At the r2SCAN with a full core hole level, an O atom (neighbours Zn at 1.94 Å (which has 4 O), Zn at 1.98 Å (4 O), Zn at 2.02 Å (5 O), In at 2.13 Å (5 O)) in amorphous InZnO_x (In/Zn = 1/5) (defect-free, quenched sample 2, 1 eV broadening, energy scale calibrated to ZnO's measured peak) (remark: not checked against measurements; a learned potential made the glass) shows an O K-edge absorption intensity at the top of peak 1 of 3 (as a cross section) of 0.97 Mb, an O K-edge absorption cross section at the 2nd of 3 peaks of 0.93 Mb and an O K-edge XAS peak height (absolute cross section, 3rd of 3 peaks) of 0.46 Mb.
According to HSE06 on r2SCAN geometries, an O atom (bonded to 2 Ga and 1 Zn; 2.95 Å from the defect) at an O vacancy holding one H (charge +1; as H on metal; the missing O was bonded to 3 Ga; nearest metals Ga at 1.8 Å, Ga at 1.9 Å, Ga at 2.9 Å, Ga at 3.5 Å and Zn at 3.5 Å) in amorphous Ga-Zn oxide (Ga:Zn = 2:1) (remark: such values missed their lab check; a learned potential made the glass) has a C_Q(¹⁷O) of 6.13 MHz.
According to r²SCAN, crystalline InGaZnO$_{4}$ (R3m) containing 7.7×10²⁰ cm⁻³ of substitutional Sc on 6.25% of the Ga positions (crystal with Ga and Zn in separate layers, periodic array of neutral dopants, at the undoped r2SCAN lattice, no spin-orbit coupling) (remark: not checked against measurements) has a conduction band velocity normalized to the undoped band's at the level one electron per dopant would reach (corrected for the dopant array's band folding) of 0.98, an unfolded conduction-band spectral weight at the Fermi level expected for one electron per dopant of 98 %, a Sc-derived fraction of the conduction band (CB) at the nominal Fermi level for one electron per impurity of 0.4 % and a projection of the pristine host conduction band onto the atom the dopant replaces, at the Fermi energy assuming one electron per dopant of 1.0 %.
According to HSE06, Pd incorporated on the Zn sublattice (Pd$_\text{Zn}$) in zincite (zinc(II) oxide) (charge +2, spin 1, about C3v symmetry, nucleus: Pd with 5 O at 1.99 to 2.01 Å, part of the defect and with the most spin) (remark: transition-metal guests' couplings missed their lab check; the orbital term is left out, and may be large) has an axial term (A∥ − a)/2 of the hyperfine interaction with the palladium-105 nucleus of 32.5 MHz.
At the harmonic transition-state theory on rev-vdW-DF2 level, the reaction Ru(CH2CHCHCH2)(PhEt)* → Ru(PhEt)* + CH2CHCHCH2* on Ru(0001) precovered with 7.5 O per nm² (1.59 nm² cell, PhEt: ethylbenzene) (remark: this method missed its lab check on clean surfaces' barriers; an adsorbate's ring lies on the surface, and has nearly left its metal; an adsorbed state may be short-lived; the barrier may be far too high, as the path may not begin at the reactant's lowest pose; DFT didn't follow the whole path; the saddle is mainly another motion than the bond's breaking; may be too fast, as any rise to the separated fragments isn't counted) shows a lg(k$_{fwd}$/s⁻¹) at 200 °C of -9.8, a lg(k$_{fwd}$/s⁻¹) at 300 °C of -5.4 and a lg(k$_{fwd}$/s⁻¹) at 400 °C of -2.3.
At the detailed balance with unit sticking on r2SCAN+rVV10//rev-vdW-DF2 level, the Zn(C$_{2}$H$_{5}$)F adsorbate on Pt(111) (remark: the same calculation in rev-vdW-DF2 missed its lab check on binding energies) shows a log10(k$_{des}$/s⁻¹) at 200 °C of -0.3, a log10(k$_{des}$/s⁻¹) at 300 °C of 2.5 and a log10(k$_{des}$/s⁻¹) at 400 °C of 4.5.
According to rev-vdW-DF2, atomic O adsorbed on Rh(111) precovered with 1.3 hfac per nm² (1.57 nm² cell, hfac: hexafluoroacetylacetonate) (remark: this method missed its lab check on clean surfaces; the clean surface's cell may differ in width) has a shift in adsorption energy vs. the clean surface (positive if weaker) of 0.05 eV.
According to r2SCAN molecular dynamics, one impact of a neutral 25 eV Kr atom on clean Mo(110) surface (incident along the normal, aimed at a point 0.1 Å from the highest Mo atom, on a line that passes 0.10 Å from Mo at the top and 1.47 Å from Mo 2.1 Å below the top, slab at 0 K, depths below the host's highest atom, negative above it) (remark: one trajectory, not a mean) has a depth coordinate of the projectile at time 1.3 fs of -4.30 angstrom, a depth coordinate of the projectile at time 9.8 fs of -3.65 angstrom, a depth coordinate of the projectile at time 18.4 fs of -3.00 angstrom, a depth coordinate of the projectile at time 27 fs of -2.35 angstrom, a depth coordinate of the projectile at time 36.4 fs of -1.72 angstrom and a depth coordinate of the projectile at time 41 fs of -1.52 angstrom.
At the CCSD(T)//ωB97X-D3(BJ) level, the gas-phase ligand exchange WH(O)F3 + BH3 → WH2(O)F2 + BH2F (remark: not checked against measurements) shows an enthalpy of reaction at 298 K of -35.6 kJ/mol.
At the LAK ΔSCF on r2SCAN geometries level, the nearest metal to an H on metal at an O vacancy holding two H (charge 0) in amorphous 3:1:1 indium-gallium-zinc oxide (remark: not checked against measurements; a learned potential made the glass; some sites aren't minima in HSE06; some sites include a lasting rearrangement of the glass) shows a mean Zn 2p core-level binding-energy shift over 7 Zn sites (relative to the Zn mean in the defect-free film) of 0.07 eV, a lower end of the range of Zn 2p binding-energy shifts ΔE$_{b}$ at 7 Zn sites (zero at the Zn mean of the film without defects) of -0.26 eV, a Zn 2p binding energy minus its mean over Zn atoms in the defect-free film, highest of 7 sites where the atom in question is Zn of 0.53 eV and a Zn 2p binding energy shift scatter (1σ, 7 sites where the selected atom is Zn) of 0.26 eV.
According to r2SCAN ΔSCF, the W-Y pair (W$_\text{Hf}$–Y$_\text{Zr}$) in HfZrO$_{4}$ (HZO) (Pc, monoclinic) (polar orthorhombic phase, Hf and Zr in alternate (001) planes, charge +1, atom: W with 7 O at 1.84 to 2.24 Å, part of the defect) (remark: such values missed their lab check, which had only other elements) has a W 4f BE shift referenced to the tungsten-on-hafnium defect with charge +2 of -0.20 eV, an initial-state term of ΔE$_{B}$(W 4f) (reference: W on the Hf site, defect charge +2) of -0.23 eV and a final-state contribution to the W 4f core-level shift relative to W on the Hf site in charge state +2 of 0.03 eV.
According to optB88-vdW//rev-vdW-DF2, cyclo[CH(SiI$_{2}$)CHCHCHCH]* → (Cp)* + SiI$_{2}$* on the Mo/Si-terminated tetragonal MoSi$_{2}$(110) surface (remark: not checked against measurements) has a reaction energy for separately adsorbed reactants and products of 0.34 eV.